Task: estimate the DFT-r2SCAN result for monoclinic H2MgO8Se2 (space group P21/c, #14).
Answer: ΔEf -1.14 eV per atom

Q: What does DFT-r2SCAN give for orthorhombic BaF9Pd3 (space group C2221, #20)?
A: The ΔEf is -2.02 eV per atom.